Formula & System & Theory & Remark & Free-surface segregation energy (substitutional, bulk CoSi₂ reference, solute on the CoSi₂ fracture face, negative = binding) [eV] \\
\hline
CoSi₂(111) (Si-terminated)/3C-SiC(111) (Si-terminated) CSL interface with Mn in place of Co & A = 1.10 nm² per solute, coincidence lattice of 9:13 surface meshes, azimuthal rotation 13.9°, SiC strained by 1.5% and 1.5% & r2SCAN & not checked against measurements; an idealized interface, with no sites tried inside the SiC & -0.64 \\
Ni incorporated on the Si sublattice where Si-terminated CoSi₂(111) meets β-Si₃N₄(0001) in a coincidence lattice & A = 0.49 nm² per solute, coincidence lattice of 4:1 surface meshes, azimuthal rotation 0°, Si₃N₄ strained by -1.2% and -1.2% & r2SCAN & not checked against measurements; an idealized interface, with no sites tried inside the Si3N4; depends on the coverage, as the cell is narrow; the fracture surfaces are metastable & -0.86 \\